Computed values

Compound  Space group  Case  Functional  Remark  Calculated maximum gap around the Fermi energy [eV]  Calculated HOMO-LUMO energy gap ΔEHL [eV]
rhombohedral Al5P2As3  R3m, no. 160  v_Al^× (site 3 of 5), 70-atom supercell  DFT-PBE  doubtful: the moment doesn't fit the electron count, so bands are partly filled on this k-mesh  1.222  0.020